Compound  Case  Method  Remark  Result
gaseous Si(SiCl3)Cl2  name: dichloro(trichlorosilyl)silicon  binary-encounter-Bethe (BEB) theory on G0W0 levels//ωB97X-D3(BJ)  not checked against measurements  electron-impact ionization rate coefficient (Maxwellian electrons, kT = 2 eV) 4.6e-16 m³/s; electron-impact ionization rate coefficient (Maxwellian electrons, kT = 3 eV) 4.2e-15 m³/s; electron-impact ionization rate coefficient (Maxwellian electrons, kT = 5 eV) 3e-14 m³/s; electron-impact ionization rate coefficient (Maxwellian electrons, kT = 10 eV) 1.6e-13 m³/s
gaseous ScEt3  name: triethylscandium  binary-encounter-Bethe (BEB) theory on Hartree-Fock orbitals with an ωB97M-V threshold  not checked against measurements  electron-impact ionization rate coefficient (Maxwellian electrons, kT = 2 eV) 1.1e-15 m³/s; electron-impact ionization rate coefficient (Maxwellian electrons, kT = 3 eV) 6.8e-15 m³/s; electron-impact ionization rate coefficient (Maxwellian electrons, kT = 5 eV) 3.6e-14 m³/s; electron-impact ionization rate coefficient (Maxwellian electrons, kT = 10 eV) 1.6e-13 m³/s
gaseous Si2H5  name: disilanyl radical  binary-encounter-Bethe (BEB) theory on G0W0 levels//ωB97X-D3(BJ)  not checked against measurements  electron-impact ionization rate coefficient (Maxwellian electrons, kT = 2 eV) 4.1e-16 m³/s; electron-impact ionization rate coefficient (Maxwellian electrons, kT = 3 eV) 2.9e-15 m³/s; electron-impact ionization rate coefficient (Maxwellian electrons, kT = 5 eV) 1.7e-14 m³/s; electron-impact ionization rate coefficient (Maxwellian electrons, kT = 10 eV) 8e-14 m³/s
gaseous GaCl2(NH3)  name: amminedichlorogallium  binary-encounter-Bethe (BEB) theory on G0W0 levels//ωB97X-D3(BJ)  not checked against measurements  electron-impact ionization rate coefficient (Maxwellian electrons, kT = 2 eV) 5.3e-16 m³/s; electron-impact ionization rate coefficient (Maxwellian electrons, kT = 3 eV) 3.8e-15 m³/s; electron-impact ionization rate coefficient (Maxwellian electrons, kT = 5 eV) 2.2e-14 m³/s; electron-impact ionization rate coefficient (Maxwellian electrons, kT = 10 eV) 1e-13 m³/s
gaseous ReOF2  name: difluorooxorhenium  binary-encounter-Bethe (BEB) theory on G0W0 levels//ωB97X-D3(BJ)  not checked against measurements  electron-impact ionization rate coefficient (Maxwellian electrons, kT = 2 eV) 1.9e-16 m³/s; electron-impact ionization rate coefficient (Maxwellian electrons, kT = 3 eV) 1.5e-15 m³/s; electron-impact ionization rate coefficient (Maxwellian electrons, kT = 5 eV) 9.4e-15 m³/s; electron-impact ionization rate coefficient (Maxwellian electrons, kT = 10 eV) 5.1e-14 m³/s
gaseous TaOBr2  name: dibromooxotantalum  binary-encounter-Bethe (BEB) theory on G0W0 levels//ωB97X-D3(BJ)  not checked against measurements  electron-impact ionization rate coefficient (Maxwellian electrons, kT = 2 eV) 3.8e-16 m³/s; electron-impact ionization rate coefficient (Maxwellian electrons, kT = 3 eV) 3.3e-15 m³/s; electron-impact ionization rate coefficient (Maxwellian electrons, kT = 5 eV) 2.2e-14 m³/s; electron-impact ionization rate coefficient (Maxwellian electrons, kT = 10 eV) 1.1e-13 m³/s
gaseous WCl2Br2  name: dibromodichlorotungsten  binary-encounter-Bethe (BEB) theory on G0W0 levels//ωB97X-D3(BJ)  not checked against measurements  electron-impact ionization rate coefficient (Maxwellian electrons, kT = 2 eV) 6.7e-16 m³/s; electron-impact ionization rate coefficient (Maxwellian electrons, kT = 3 eV) 5.2e-15 m³/s; electron-impact ionization rate coefficient (Maxwellian electrons, kT = 5 eV) 3.2e-14 m³/s; electron-impact ionization rate coefficient (Maxwellian electrons, kT = 10 eV) 1.6e-13 m³/s
gaseous SiF(OMe)2  name: fluorodimethoxosilicon  binary-encounter-Bethe (BEB) theory on G0W0 levels//ωB97X-D3(BJ)  not checked against measurements  electron-impact ionization rate coefficient (Maxwellian electrons, kT = 2 eV) 2.3e-16 m³/s; electron-impact ionization rate coefficient (Maxwellian electrons, kT = 3 eV) 1.9e-15 m³/s; electron-impact ionization rate coefficient (Maxwellian electrons, kT = 5 eV) 1.3e-14 m³/s; electron-impact ionization rate coefficient (Maxwellian electrons, kT = 10 eV) 7.7e-14 m³/s
gaseous Ni(CO)3(PF3)  name: tricarbonyl(trifluorophosphine)nickel  binary-encounter-Bethe (BEB) theory on Hartree-Fock orbitals with an ωB97M-V threshold  not checked against measurements; its ionization threshold is unsure  electron-impact ionization rate coefficient (Maxwellian electrons, kT = 2 eV) 1.6e-16 m³/s; electron-impact ionization rate coefficient (Maxwellian electrons, kT = 3 eV) 1.3e-15 m³/s; electron-impact ionization rate coefficient (Maxwellian electrons, kT = 5 eV) 9.4e-15 m³/s
gaseous NF2Cl  name: chlorodifluoroamine  binary-encounter-Bethe (BEB) theory on G0W0 levels//ωB97X-D3(BJ)  not checked against measurements  electron-impact ionization rate coefficient (Maxwellian electrons, kT = 2 eV) 4.7e-17 m³/s; electron-impact ionization rate coefficient (Maxwellian electrons, kT = 3 eV) 5.8e-16 m³/s; electron-impact ionization rate coefficient (Maxwellian electrons, kT = 5 eV) 5.2e-15 m³/s; electron-impact ionization rate coefficient (Maxwellian electrons, kT = 10 eV) 3.5e-14 m³/s
gaseous InMe3(thf)  name: trimethyl(tetrahydrofuran)indium  binary-encounter-Bethe (BEB) theory on G0W0 levels//ωB97X-D3(BJ)  not checked against measurements  electron-impact ionization rate coefficient (Maxwellian electrons, kT = 2 eV) 8.1e-16 m³/s; electron-impact ionization rate coefficient (Maxwellian electrons, kT = 3 eV) 6e-15 m³/s; electron-impact ionization rate coefficient (Maxwellian electrons, kT = 5 eV) 3.7e-14 m³/s; electron-impact ionization rate coefficient (Maxwellian electrons, kT = 10 eV) 1.9e-13 m³/s
gaseous CoCp(CO)  name: carbonyl(cyclopentadienyl)cobalt  binary-encounter-Bethe (BEB) theory on G0W0 levels//ωB97X-D3(BJ)  not checked against measurements  electron-impact ionization rate coefficient (Maxwellian electrons, kT = 2 eV) 8.1e-16 m³/s; electron-impact ionization rate coefficient (Maxwellian electrons, kT = 3 eV) 4.9e-15 m³/s; electron-impact ionization rate coefficient (Maxwellian electrons, kT = 5 eV) 2.6e-14 m³/s; electron-impact ionization rate coefficient (Maxwellian electrons, kT = 10 eV) 1.3e-13 m³/s
gaseous ZrI4  name: zirconium tetraiodide  binary-encounter-Bethe (BEB) theory on G0W0 levels//ωB97X-D3(BJ)  not checked against measurements  electron-impact ionization rate coefficient (Maxwellian electrons, kT = 2 eV) 1.4e-15 m³/s; electron-impact ionization rate coefficient (Maxwellian electrons, kT = 3 eV) 1e-14 m³/s; electron-impact ionization rate coefficient (Maxwellian electrons, kT = 5 eV) 5.7e-14 m³/s; electron-impact ionization rate coefficient (Maxwellian electrons, kT = 10 eV) 2.4e-13 m³/s